Simulation summary

compound & space group & case & expt. & theory & remark & result \\
\hline
InAl4P3As2 & R3m & +1.6% biaxial strain in the (0001) plane & - & PET-OMat-S (machine-learned potential) & - & energy relative to the unstrained cell 5.598 meV/atom; mean in-plane stress, positive in tension 2.387 GPa \\
PtS2Se2Sn & - & sheet, +1% in-plane uniaxial strain perpendicular to the shortest lattice vector & - & r²SCAN & doubtful & electron affinity 4.62 eV \\
BaCaIN & Pmm2, #25 & - & - & PET-OMAD-S (machine-learned potential) & - & lowest optical phonon at the zone centre (negative if imaginary) 27.81 cm⁻¹ \\
lithium metathioborate & R3m, #160 & under 2 GPa pressure & - & PW91 & - & hole mass (harmonic mean over directions) 0.791 m_e \\
silver aluminum ditelluride & P3m1, #156 & - & - & PBEsol & - & lattice constant a 4.406 Å; lattice constant c 7.249 Å; density 5.315 g/cm³; mean distance to the nearest neighbour 2.628 Å \\
BiSbSe3 & - & sheet, both in-plane lattice constants changed by +0.75% & - & PET-OMAD-S+D3(BJ) (machine-learned potential) & without LO-TO splitting & highest zone-center phonon frequency 212 cm-1 \\
NaGe & Fd-3m & - & - & LDA & - & mean Fermi velocity 6.659 10⁵ m/s \\
beta-quartz silicon(IV) oxide & - & -1% isotropic strain within the (11-20) plane & SiO2 (amorphous): electron mass = 0.5 m_e (film, tunnelling effective mass, thermally grown thin oxide, Fowler-Nordheim tunnelling) & r²SCAN+D4 & - & mean electron effective mass 0.53 m_e \\